When Ga0.5In0.5Sb (alloy, F-43m) is measured, the band gap is 0.34 eV.
Q: What does HSE06 give for CuPt-ordered InGaSb2 in R3m?
A: The calculated minimum direct band gap is 0.16 eV.

Experiment gives Mn2(SO4)3 (phase not stated) a formation enthalpy of -666.9 kcal/mol (298 K).
Task: estimate the r²SCAN+U result for Mn2(SO4)3 in P21/c.
Answer: formation energy from the elements -1.67 eV atom⁻¹